First-principles data

Compound  Method  Remark  Reaction energy with each species adsorbed separately [eV]
the reaction Ti(N(CH3)2)2N* → Ti(N(CH3)2)N* + N(CH3)2* on N/Ti-terminated TiN(100)  rev-vdW-DF2  this method puts whole depositions too far uphill  1.56